Simulation summary

crystal; case; method; remark; C_Q (e²qQ/h) of ¹⁷O [MHz]
amorphous InGaZnO4 generated with a cooling rate of 270 K/ps; "O atom (bonded to 2 Ga and 1 Zn; 2.79 Å from the defect) at interstitial H (charge -1; as H on metal; nearest metals Ga at 1.6 Å, Ga at 2.3 Å, In at 2.5 Å, Ga at 3.0 Å and Ga at 3.2 Å)"; HSE06 on r²SCAN geometries; "such values missed their lab check; a learned potential made the glass; usually not the lowest form at this charge"; 5.72